Calculated properties

bare TiN(100), surface N atom (bonded to 5 Ti, and to Al of the adsorbate; 0.1 Å above the adsorbate-free surface's top heavy atom) beside intact adsorbed AlMe2(OiPr), coverage 0.86 per nm²
functional: r2SCAN+rVV10
shortest bond length N-Ti: 2.19 Å
longest bond length N-Ti: 2.24 Å
bond length N-Al (to the adsorbate): 1.92 Å